Task: estimate the vdW-DF3-opt1 result for tetragonal Pt3Nb [I4/mmm, #139] ((001)-plane biaxial strain: +2.4%, cell clamped out of plane).
Answer: average Fermi velocity 4.304 10⁵ m/s